Calculated properties

crystal & system & method & remark & (+1/0) charge transition level above the VBM of GaN [eV] \\
\hline
S on the N site of a two-Si-coordinated N dangling bond near the interface of Si$_3$N$_4$ on the polar surfaces of GaN & 5.4 Å into the amorphous Si3N4 from interface 1, the Ga face, (0001), of GaN against Si3N4 & DFT (r2SCAN) & one site in one model; one charge is only metastable; the glass itself may hold the carrier; the same calculation in HSE06 missed its lab check & 0.34 \\